Calculated properties

## YNiIn2 (Cmcm)
r2SCAN+rVV10 results
energy of formation: -0.6 eV per atom